Computed values

| Crystal | Case | Functional | Remark | Decadic logarithm of the complexation constant at 25 °C |
|---|---|---|---|---|
| the aqueous equilibrium [Cd(H2O)7]²⁺ + C2H2N3⁻ ⇌ [Cd(C2H2N3)(H2O)5]⁺ + 2 H2O | ligand, in any protonation state: 1,2,4-triazole | LC-ωPBE-D3(BJ)/SMD//B3LYP-D4 with no outer waters | the same calculation in ωB97M-V/SMD missed its lab check; the method's mean absolute error on like measurements is 8.8 log units | 11.7 |